Calculated properties

AmAsO4 [No. 88]
functional: r2SCAN
rms displacement along one axis at 298 K (Am): 0.067 Å
rms displacement along one axis at 298 K (As): 0.060 Å
rms displacement along one axis at 298 K (O): 0.083 Å

AgSbTeO6 [No. 163]
functional: r2SCAN
rms displacement along one axis at 298 K (Ag): 0.124 Å
rms displacement along one axis at 298 K (Sb): 0.082 Å
rms displacement along one axis at 298 K (Te): 0.080 Å
rms displacement along one axis at 298 K (O): 0.098 Å

Ba4ZrO6 [No. 167]
functional: r2SCAN
rms displacement along one axis at 298 K (Ba): 0.097 Å
rms displacement along one axis at 298 K (Zr): 0.072 Å
rms displacement along one axis at 298 K (O): 0.101 Å

Zn2FeAl3O8 [No. 166]
functional: r2SCAN+U
rms displacement along one axis at 298 K (Zn): 0.066 Å
rms displacement along one axis at 298 K (Fe): 0.061 Å
rms displacement along one axis at 298 K (Al): 0.059 Å
rms displacement along one axis at 298 K (O): 0.063 Å

TmCuW2O8 [P2/c]
functional: r2SCAN
rms displacement along one axis at 298 K (Tm): 0.085 Å
rms displacement along one axis at 298 K (Cu): 0.122 Å
rms displacement along one axis at 298 K (W): 0.072 Å
rms displacement along one axis at 298 K (O): 0.095 Å

TaPtAl [No. 216]
functional: r2SCAN
rms displacement along one axis at 298 K (Ta): 0.054 Å
rms displacement along one axis at 298 K (Pt): 0.056 Å
rms displacement along one axis at 298 K (Al): 0.069 Å

RbAuBr4 [P21/c]
functional: r2SCAN+rVV10
rms displacement along one axis at 298 K (Rb): 0.194 Å
rms displacement along one axis at 298 K (Au): 0.148 Å
rms displacement along one axis at 298 K (Br): 0.183 Å

CsMgBr3 [P63/mmc]
functional: r2SCAN+rVV10
rms displacement along one axis at 298 K (Cs): 0.180 Å
rms displacement along one axis at 298 K (Mg): 0.140 Å
rms displacement along one axis at 298 K (Br): 0.148 Å